{"compound": "C1 Cr1 N2 Nb2(010)", "space_group": "Imm2, #44", "system": "4.3 Å film", "method": "DFT (r2SCAN)", "total magnetic moment per atom [μB per atom]": 0.46}
{"compound": "PtPd5Si3", "space_group": "Amm2", "method": "PET-OMat-S (machine-learned potential)", "formation energy [eV atom⁻¹]": -0.70}
{"compound": "Pt1 Si1 Zr1(001)", "space_group": "Pnma, #62", "system": "18.8 Å film", "method": "DFT-PBEsol", "γ_surf [J m-2]": 2.61}
{"compound": "Ca1 F2 Na2 O1", "space_group": "P4/mmm, #123", "system": "Ag(Na) defect, 1 in 8", "method": "PET-OMAD-S (machine-learned potential)", "ΔE_sub [eV]": 2.16}